## a-In-Zn-O (cation ratio In:Zn = 1:3), Zn atom (bonded to 4 O at 1.95 to 2.04 Å) (the higher in coupling of 2 such), defect-free quenched configuration #1
DFT-r2SCAN results
remark: such values missed their lab check; a learned potential made the glass
quadrupole coupling C_Q of ⁶⁷Zn: 45.5 MHz
field-gradient asymmetry η: 0.33

## the gas-phase dissociative ionization e⁻ + CHFBr2 → CHBr2 + F⁺ + 2 e⁻
ωB97M-V//ωB97X-D3(BJ) results
thermochemical threshold energy at 0 K: 22.06 eV

## amorphous Ga2O3, O atom (neighbours Ga at 1.87 Å (which has 4 O), Ga at 1.92 Å (5 O), Ga at 1.99 Å (6 O); 2.27 Å from the defect) at an O vacancy holding one H (charge 0; as H on metal; the missing O was bonded to 4 Ga; nearest metals Ga at 1.6 Å, Ga at 2.0 Å, Ga at 2.2 Å, Ga at 2.2 Å and Ga at 3.3 Å)
LAK on r²SCAN geometries results
remark: not checked against measurements; a learned potential made the glass; it may ionize in a larger cell; this form is never the stable one in HSE06
isotropic ¹⁷O hyperfine coupling: -42.8 MHz
principal ¹⁷O hyperfine value (smallest in size): -33.7 MHz
principal ¹⁷O hyperfine value (middle in size): -34.2 MHz
principal ¹⁷O hyperfine value (largest in size): -60.4 MHz

## amorphous In-Ga oxide (In:Ga = 2:1), In atom (bonded to 5 O at 2.03 to 2.45 Å), defect-free, quenched sample 1
r²SCAN with semicore states results
remark: such values missed their lab check, which had only other elements; a learned potential made the glass
quadrupole coupling C_Q of ¹¹⁵In: 186 MHz

## a-In-Ga-O (cation ratio In:Ga = 1:5), Ga atom (bonded to 6 O; to 5 O without the defect; 2.81 Å from the defect) at interstitial H (charge -1; as a hydroxyl; nearest metals Ga at 2.3 Å, Ga at 2.4 Å, In at 2.6 Å, Ga at 2.8 Å and Ga at 3.0 Å)
DFT-r2SCAN results
remark: not checked against measurements; a learned potential made the glass; metals trap two of the electrons, and in HSE06 such forms are almost never as stable as charge +1; without the cell's charged background, about 0.2 eV higher per unit of positive charge; with the core hole its sign may differ
initial-state Ga 1s binding-energy shift (relative to its element's mean in the defect-free film): -0.52 eV
initial-state Ga 1s binding-energy shift (relative to the same atom without the defect): -0.67 eV

## wurtzite GaN with 12.5% B on the cation sublattice, zero stress, one Ga₄₂B₆N₄₈ special quasirandom structure (SQS)
r²SCAN+rVV10 results
remark: this method missed its lab check
optical permittivity perpendicular to c: 5.36
optical permittivity along c: 5.55

## Ti-doped Σ13 (320)[001] symmetric tilt grain boundary in fcc Cu, Γ = 1/0.69 atoms/nm²
RPBE results
remark: only its sign in r2SCAN was checked against measurements
Rice-Wang change in the work of separation per solute atom (negative if embrittling) (solute at its most stable site on either fracture surface): 0.21 eV

## amorphous Al2SiO5, reaction Al-O + H2O → Al-OH + H-O of one molecule with one Al-O bond, at one 1.81 Å bond picked as typical, with the attacked Al bonded to 4 O, and the leaving O to 3 Al at angles of 110° and 115° to the bond
r²SCAN+rVV10 results
remark: a learned potential made the glass; other bonds change too; the attacked bond doesn't fully break
zero-point correction to the transition-state energy (relative to the free gas and the empty glass): 0.06 eV
zero-point correction to the reaction energy (from the free gas and the empty glass): 0.12 eV